PBEsol ΔSCF on r2SCAN+rVV10 geometries run on bare w-ZnO(10-10), surface Zn atom (bonded to 3 O, and to O of the adsorbate; level with the adsorbate-free surface's top heavy atom) beside intact adsorbed MeOH, θ = 0.75 nm⁻² finished: core-level Zn 2p3/2 binding-energy shift (relative to the substrate's own line) = 0.20 eV